PBEsol (partly with r2SCAN force constants) + T-matrix and Boltzmann transport gives Au on In's site in bixbyite In2O3 (space group Ia-3) (S6-symmetric In site, charge +2, no free-carrier scattering, 1e20 defects/cm³) (remark: the same calculation in r2SCAN missed its lab check on dopants that give free carriers; the defect's scattering is probably a little low) an avg. phonon-defect relaxation rate 1/τ_def (f = 0.5 THz) of 0.052 ns⁻¹, an avg. phonon-defect relaxation rate 1/τ_def (f = 1 THz) of 0.73 ns⁻¹, an avg. phonon-defect relaxation rate 1/τ_def (f = 1.5 THz) of 3.3 ns⁻¹, an avg. phonon-defect relaxation rate 1/τ_def (f = 2 THz) of 11 ns⁻¹, an avg. phonon-defect relaxation rate 1/τ_def (f = 3 THz) of 34 ns⁻¹ and an avg. phonon-defect relaxation rate 1/τ_def (f = 4 THz) of 46 ns⁻¹.
PBEsol gives a 6-atom Ag cluster on TiN(111), with a full layer of NH in the places of the next N (unreacted with the surface) (remark: the same calculation in r2SCAN+rVV10 missed its lab check; a larger cell may hold a lower, longer shape; an idealized termination) an energy of the heaped or upright form less the flat-lying form of -0.11 eV.
DD-r2SCAN predicts that the La_Hf-V_O complex in baddeleyite-type hafnium dioxide (oxygen site having 3 hafnium neighbours, mean distance 2.08 Å, excess of spin-up over spin-down worth 0 μB at charge +1 and 1 μB at charge 0) (remark: the host also self-traps holes; such barriers missed their lab check, and real ones can be far lower) has a non-radiative hole-capture barrier by Marcus theory, starting from charge state 0 of 1.83 eV.
ωB97M(2)//PBE0-D3(BJ) gives the gas-phase reaction CH2CHCHCHCCH → CHCCHCHCCH + H2 (remark: not checked against measurements) a molar enthalpy of reaction at 298 K of 184.3 kJ/mol.
HSE06 on r2SCAN geometries predicts that a Ga atom (bonded to 6 O; to 5 O without the defect; 3.93 Å from the defect) at interstitial H (charge -1; as H on metal; nearest metals Zn at 1.7 Å, Zn at 1.7 Å, In at 3.0 Å, In at 3.2 Å and Ga at 3.3 Å) in amorphous In-Ga-Zn oxide (In:Ga:Zn = 3:1:2) (remark: such values missed their lab check; a learned potential made the glass; the structure isn't a minimum in HSE06; usually not the lowest form at this charge; includes a lasting rearrangement of the glass) has a C_Q(⁷¹Ga) of 10.9 MHz.
rev-vdW-DF2 predicts that CH2* → CH* + H* on the Al-terminated RuAl(100) surface has a C-H bond length in the transition state (breaking bond) of 1.90 Å, an absolute value of the transition-state imaginary frequency, frozen slab of 722 cm-1, a net QTAIM charge on the adsorbate in the transition state of -1.88 e and a zero-point energy correction to the forward activation energy of -0.15 eV.
HSE06 on r2SCAN+rVV10 geometries predicts that antipolar o-HfO2 (Pbca) with Sn substituted at 25% of the cation sites (zero stress, one Hf24Sn8O64 special quasirandom structure (SQS)) (remark: not checked against measurements) has an E − E_Pca2_1 of 2.4 meV per formula unit.
LDA predicts that tetragonal (P42/nmc) Hf0.5Zr0.5O2:Be with Be at a cation-site fraction of 3.12% and compensating V_O at an O-site fraction of 1.56% (epitaxially strained to the (001) plane of the polar phase at +2% biaxial strain, in its own lowest-energy orientation, single Zr16Hf15BeO63 SQS) (remark: not checked against measurements; the tetragonal cell is distorted, and is tetragonal only on average) has a one third of the trace of the optical dielectric tensor of 5.19.